Simulation summary

wurtzite ZnO (P63mc), Os on Zn's site, charge +3, spin 1/2, about Cs symmetry, nucleus: Os with 5 O at 1.79 to 2.07 Å, part of the defect and with the most spin / HSE06 (remark: transition-metal guests' couplings missed their lab check; much of the isotropic part may be the PAW potential's error; the PAW potential made test molecules' isotropic parts too large; the orbital term is left out, and may be large; the isotropic part lacks core polarization; in a test radical the isotropic part was over 25% off the all-electron value) / principal ¹⁸⁹Os hyperfine value (smallest in size) -194 MHz / principal ¹⁸⁹Os hyperfine value (middle in size) -271 MHz / principal ¹⁸⁹Os hyperfine value (largest in size) -472 MHz